DFT results

Formula  System  Method  Remark  Result
Si dangling bond (backed by three N) after O addition, near the interface of Si3N4 on the polar faces of Al0.25Ga0.75N  N-face (000-1) Al0.25Ga0.75N/a-Si3N4 interface 2, 1.0 Å into the Si3N4  r2SCAN  one site in one model; the site was built around H, so may be tight; a lower structure may be missing; the passivant also bonds to other atoms; not checked against measurements  passivation energy referenced to molecular O2 (negative = exothermic, EF at mid-gap of Al0.25Ga0.75N) -2.73 eV; passivation reaction energy (negative if exothermic) from H2O, releasing H2 (Fermi level at mid-gap of Al0.25Ga0.75N) -0.24 eV
SiO2 on biaxially strained Si0.75Ge0.25(001) (in-plane lattice constant of Si)  Si dangling bond (backed by two Si and one Ge, a model of the Pb1 centre) with added O near the interface, 1.0 Å deep in Si0.75Ge0.25, measured from interface 1  HISS  one site in one model; the site was built around H, so may be tight; a lower structure may be missing; the passivant also bonds to other atoms; its rebonding leaves an atom further out short of a bond; its depth differs with its charge; not checked against measurements  passivation energy referenced to molecular O2 (negative = exothermic, EF at mid-gap of Si0.75Ge0.25) -4.49 eV; passivation reaction energy (negative if exothermic) from H2O, releasing H2 (Fermi level at mid-gap of Si0.75Ge0.25) -1.74 eV
Si dangling bond (backed by three O) with added O near the interface of nitrided SiO2 on Si(001)  at a depth of 5.9 Å in amorphous SiO2 from interface 1  HISS  one site in one model; the site was built around H, so may be tight; a lower structure may be missing; the passivant also bonds to other atoms; not checked against measurements  energy of passivation with O2 molecules as the source or sink of atoms (EF midway between the Si VBM and CBM, negative if exothermic) -3.67 eV; defect passivation reaction energy from H2O evolving H2, exothermic negative, EF at midgap of Si -0.91 eV